| formula | space group | method | K0 [GPa] |
|---|---|---|---|
| AlB2P2Sb | P3m1 | HISS | 118 |